Calculated properties

Within PET-MAD-S 1.6 (machine-learned potential), Mg₂La in Immm is found to have an E_f of -0.1 eV/atom.
Within PBE, ScAlO₃ in C2/m (uniaxially strained by -1% along [010]) is found to have a distance from O to its farthest first-shell neighbor of 2.316 Å and a mean ε_trans of 0.190 %.
perovskite SrVO₃ (ferromagnetic order) was studied in PBE (remark: doubtful), where its maximum atom-resolved spin moment equals 0.254 μB.
CdZrH6 in R-3m was studied in PBE, where its D(E) averaged from about 0.2 eV below to about 0.2 eV above E_F equals 0.168 states/eV per atom.
MnNiP in P-62m (+1.6% biaxial strain in the (0001) plane, other dimensions held) was studied in PBE, where its magnetic moment equals 0.8 μB per atom.
GeSi₂O₆ in C2 (+2.4% [100] uniaxial strain, lateral dimensions fixed) was studied in PBE, where its average nearest-neighbor distance ⟨d_NN⟩ equals 1.645 Å, its minimum distance from Si to its nearest neighbors equals 1.627 Å and its distance from Si to its farthest first-shell neighbor equals 1.637 Å.
Within PBEsol, Rb₄SnS₄ in P4̄3m is found to have an E_f of -1.0 eV/atom.
NbSi2C3 in P3m1 was studied in r2SCAN, where its cell volume per atom equals 12 Å3/atom.